First-principles data

crystal & symmetry & case & functional & result \\
\hline
C$_2$Lu$_4$SbSn & P$\bar{6}$m2 & - & PBEsol & V/N 20 A^3/atom \\
NaTbO2 & I41/amd & +1% biaxial strain in the (001) plane & PBEsol & max. atomic spin moment m$_s$ 5.813 μ_B; strain energy 1.905 meV atom⁻¹; ⟨σ$_∥$⟩ (tension positive) 2.253 GPa \\
Al$_3$CuTi & I4mm & - & PBEsol & lowest ω$_{opt}$(Γ) (< 0 if imaginary) 120.0 cm-1 \\
C$_3$SiTaTi & P3m1 & - & MACE-MPA-0 (machine-learned potential) & V/N 13 A^3/atom \\
AsCa$_2$MgSb & Cmc2$_1$ & - & HSE06 & calculated bandgap energy 1.2 eV \\
As$_3$HgO$_6$Tl & R3 & - & vdW-DF & V/N 21 A^3/atom \\
AlFe$_3$Ni$_2$ & P3m1 & - & PET-OMat-S (machine-learned potential) & V/N 11 A^3/atom \\
OsP$_4$Si$_4$ & P1 & - & vdW-DF2 & formation energy -0.2 eV per atom \\